DFT results

Q: What does HSE06 give for a neutral Cu vacancy in YCuS2 (space group P21/c) (32-atom cell)?
A: The calculated widest gap near the Fermi level is 2.316 eV and the calculated gap between filled and empty levels is 0.000 eV.

Task: estimate the PBEsol result for Cl substituting for Se (site 2 of 2) in NaCrSe2 (space group R3m) (1 in 14).
Answer: calculated widest gap near the Fermi level 0.572 eV and calculated gap between filled and empty levels 0.000 eV

When undoped PbTe (rock salt, Fm-3m) is measured, the band gap is 0.31 eV (300 K).
Task: estimate the PBEsol result for a Hf substitutional on Pb (HfPb) in rock-salt lead telluride (1 of 16 replaced) (remark: doubtful: the moment doesn't fit the electron count, so bands are partly filled on this k-mesh).
Answer: calculated widest gap near the Fermi level 0.803 eV and calculated gap between filled and empty levels 0.000 eV

Q: What does mTASK give for a Se substitutional on S (SeS) (site 1 of 2) in B2Ba2CaS6 (space group #12) (1 of 18 replaced)?
A: The calculated widest gap near the Fermi level is 3.753 eV and the calculated gap between filled and empty levels is 3.753 eV.